## In2GaBi in P21/m
r2SCAN+rVV10 results
unsigned quadrupole coupling constant (QCC) of Bi: 296 MHz
highest NQR transition frequency for Bi: 49.0 MHz

## orthorhombic La2Pd2Pt6Sb in Amm2, orthorhombic
r2SCAN results
unsigned quadrupole coupling constant (QCC) of Pd: 98.1 MHz
highest NQR transition frequency for Pd: 27.2 MHz
antimony electric field gradient (Vzz): 4.76 ×10²¹ V/m²
electric field gradient asymmetry η at the antimony nucleus: 0.46
unsigned quadrupole coupling constant (QCC) of Sb: 62.4 MHz
highest NQR transition frequency for Sb: 18.0 MHz

## BaAu11Ga in C2/m
r2SCAN results
unsigned quadrupole coupling constant (QCC) of Ga: 41.9 MHz
highest NQR transition frequency for Ga: 21.0 MHz

## orthorhombic V3ZnN in Cmcm, orthorhombic
r2SCAN results
unsigned quadrupole coupling constant (QCC) of N: 0.295 MHz
highest NQR transition frequency for N: 0.245 MHz

## Mg2Mn3AlS8 in C2/m
r2SCAN results
unsigned quadrupole coupling constant (QCC) of Al: 3.11 MHz
highest NQR transition frequency for Al: 0.922 MHz

## tetragonal TaMoO4 in I4_1md, tetragonal
r2SCAN+U results
unsigned quadrupole coupling constant (QCC) of Mo: 7.05 MHz
highest NQR transition frequency for Mo: 2.06 MHz

## ScRh3Zn2 in P-3m1
r2SCAN results
unsigned quadrupole coupling constant (QCC) of Zn: 1.23 MHz
highest NQR transition frequency for Zn: 0.368 MHz

## monoclinic C10H10O2S2 in C2/c, monoclinic
r2SCAN+rVV10 results
unsigned quadrupole coupling constant (QCC) of S: 27.7 MHz
highest NQR transition frequency for S: 14.5 MHz

## La2MgGaS5 in Cmc21
r2SCAN results
unsigned quadrupole coupling constant (QCC) of Ga: 19.5 MHz
highest NQR transition frequency for Ga: 10.2 MHz

## rhombohedral LiMoO2 in R-3m, rhombohedral
r2SCAN+U results
unsigned quadrupole coupling constant (QCC) of Mo: 0.529 MHz
highest NQR transition frequency for Mo: 0.152 MHz
oxygen electric field gradient (Vzz): -1.14 ×10²¹ V/m²
electric field gradient asymmetry η at the oxygen nucleus: 0.43
unsigned quadrupole coupling constant (QCC) of O: 0.706 MHz
highest NQR transition frequency for O: 0.205 MHz

## rhombohedral SrPd2In in R-3m, rhombohedral
r2SCAN results
unsigned quadrupole coupling constant (QCC) of Pd: 132 MHz
highest NQR transition frequency for Pd: 39.5 MHz
indium electric field gradient (Vzz): 20.1 ×10²¹ V/m²
electric field gradient asymmetry η at the indium nucleus: 0.00
unsigned quadrupole coupling constant (QCC) of In: 374 MHz
highest NQR transition frequency for In: 62.4 MHz

## BaSr(CN2)Br2 in Cm
r2SCAN results
unsigned quadrupole coupling constant (QCC) of Sr: 25.2 MHz
highest NQR transition frequency for Sr: 4.17 MHz
carbon electric field gradient (Vzz): -4.13 ×10²¹ V/m²
electric field gradient asymmetry η at the carbon nucleus: 0.04

## tetragonal Sc4Co in I4_1/amd, tetragonal
r2SCAN results
unsigned quadrupole coupling constant (QCC) of Co: 151 MHz
highest NQR transition frequency for Co: 32.3 MHz

## trigonal AlVWO6 in P-31c, trigonal
r2SCAN+U results
unsigned quadrupole coupling constant (QCC) of V: 9.76 MHz
highest NQR transition frequency for V: 2.09 MHz
tungsten electric field gradient (Vzz): 13.9 ×10²¹ V/m²
electric field gradient asymmetry η at the tungsten nucleus: 0.00
oxygen electric field gradient (Vzz): 3.29 ×10²¹ V/m²
electric field gradient asymmetry η at the oxygen nucleus: 0.77

## tetragonal Sr2MnPt3As4 in P-4m2, tetragonal
r2SCAN results
unsigned quadrupole coupling constant (QCC) of Mn: 7.31 MHz
highest NQR transition frequency for Mn: 2.19 MHz

## tetragonal LaRhCuGaSn in P4/nmm, tetragonal
r2SCAN results
unsigned quadrupole coupling constant (QCC) of Cu: 22.2 MHz
highest NQR transition frequency for Cu: 11.1 MHz
gallium electric field gradient (Vzz): -3.72 ×10²¹ V/m²
electric field gradient asymmetry η at the gallium nucleus: 0.00
unsigned quadrupole coupling constant (QCC) of Ga: 15.4 MHz
highest NQR transition frequency for Ga: 7.68 MHz

## monoclinic La2AlGe2 in C2/c, monoclinic
r2SCAN results
unsigned quadrupole coupling constant (QCC) of Al: 3.98 MHz
highest NQR transition frequency for Al: 1.06 MHz
germanium electric field gradient (Vzz): 13.9 ×10²¹ V/m²
electric field gradient asymmetry η at the germanium nucleus: 0.82
unsigned quadrupole coupling constant (QCC) of Ge: 65.8 MHz
highest NQR transition frequency for Ge: 10.3 MHz

## tetragonal La2Pd3GaSi4 in P-4m2, tetragonal
r2SCAN results
unsigned quadrupole coupling constant (QCC) of Ga: 23.2 MHz
highest NQR transition frequency for Ga: 11.6 MHz

## tetragonal LaEuH5 in I4_1md, tetragonal
r2SCAN results
unsigned quadrupole coupling constant (QCC) of Eu: 19.1 MHz
highest NQR transition frequency for Eu: 5.21 MHz

## rhombohedral LaPd4ZnAl2 in R-3m, rhombohedral
r2SCAN results
unsigned quadrupole coupling constant (QCC) of Zn: 2.44 MHz
highest NQR transition frequency for Zn: 0.731 MHz
aluminum electric field gradient (Vzz): 1.76 ×10²¹ V/m²
electric field gradient asymmetry η at the aluminum nucleus: 0.00
unsigned quadrupole coupling constant (QCC) of Al: 6.23 MHz
highest NQR transition frequency for Al: 1.87 MHz

## tetragonal TiNiAg in I4mm, tetragonal
r2SCAN results
unsigned quadrupole coupling constant (QCC) of Ni: 11.2 MHz
highest NQR transition frequency for Ni: 5.61 MHz
silver electric field gradient (Vzz): -4.32 ×10²¹ V/m²
electric field gradient asymmetry η at the silver nucleus: 0.00

## hexagonal HfPtAl in P-62m, hexagonal
r2SCAN results
unsigned quadrupole coupling constant (QCC) of Al: 1.86 MHz
highest NQR transition frequency for Al: 0.503 MHz

## NaV2AsO8 in C2/m
r2SCAN results
unsigned quadrupole coupling constant (QCC) of V: 2.93 MHz
highest NQR transition frequency for V: 0.587 MHz
arsenic electric field gradient (Vzz): -1.74 ×10²¹ V/m²
electric field gradient asymmetry η at the arsenic nucleus: 0.86
unsigned quadrupole coupling constant (QCC) of As: 13.0 MHz
highest NQR transition frequency for As: 7.29 MHz

## tetragonal UTc2Cu in P4/mmm, tetragonal
r2SCAN results
unsigned quadrupole coupling constant (QCC) of Cu: 9.42 MHz
highest NQR transition frequency for Cu: 4.71 MHz

## trigonal K3As2Br6Cl3 in P-3m1, trigonal
r2SCAN+rVV10 results
unsigned quadrupole coupling constant (QCC) of Br: 300 MHz
highest NQR transition frequency for Br: 150 MHz
chlorine electric field gradient (Vzz): 13.2 ×10²¹ V/m²
electric field gradient asymmetry η at the chlorine nucleus: 0.04
unsigned quadrupole coupling constant (QCC) of Cl: 26.0 MHz
highest NQR transition frequency for Cl: 13.0 MHz

## CuAlGe2S6 in C2/c
r2SCAN results
unsigned quadrupole coupling constant (QCC) of Al: 3.49 MHz
highest NQR transition frequency for Al: 0.935 MHz
germanium electric field gradient (Vzz): -2.25 ×10²¹ V/m²
electric field gradient asymmetry η at the germanium nucleus: 0.90
unsigned quadrupole coupling constant (QCC) of Ge: 10.7 MHz
highest NQR transition frequency for Ge: 1.66 MHz

## hexagonal Zr3ZnAl3Ge2 in P-62m, hexagonal
r2SCAN results
unsigned quadrupole coupling constant (QCC) of Zn: 0.599 MHz
highest NQR transition frequency for Zn: 0.180 MHz
aluminum electric field gradient (Vzz): 0.98 ×10²¹ V/m²
electric field gradient asymmetry η at the aluminum nucleus: 0.90
unsigned quadrupole coupling constant (QCC) of Al: 3.46 MHz
highest NQR transition frequency for Al: 0.930 MHz

## tetragonal Sr2Pd4InSi3 in P-4m2, tetragonal
r2SCAN results
unsigned quadrupole coupling constant (QCC) of In: 106 MHz
highest NQR transition frequency for In: 17.6 MHz

## monoclinic CaMg2I6 in C2/m, monoclinic
r2SCAN+rVV10 results
unsigned quadrupole coupling constant (QCC) of Mg: 0.467 MHz
highest NQR transition frequency for Mg: 0.130 MHz

## Ba2ScNpS6 in P21/c
r2SCAN+rVV10 results
unsigned quadrupole coupling constant (QCC) of Sc: 2.15 MHz
highest NQR transition frequency for Sc: 0.460 MHz

## BaBi(PO4)2 in P-3
r2SCAN results
unsigned quadrupole coupling constant (QCC) of Bi: 105 MHz
highest NQR transition frequency for Bi: 17.4 MHz
phosphorus electric field gradient (Vzz): -2.13 ×10²¹ V/m²
electric field gradient asymmetry η at the phosphorus nucleus: 0.00

## orthorhombic K2Zn3S4 in Ibam, orthorhombic
r2SCAN results
unsigned quadrupole coupling constant (QCC) of S: 5.84 MHz
highest NQR transition frequency for S: 3.31 MHz